DFT (PBEsol) gives AlZr3N (Cmcm) an energy of formation of -1.09 eV/atom.
BEEF-vdW gives Cr5BSi3 (P63/mcm) a density of states within about 0.4 eV of the Fermi level of 0.913 states/eV per atom, a spin polarisation near the Fermi level of -4.07 % and a largest spin moment on one atom of 0.618 μB.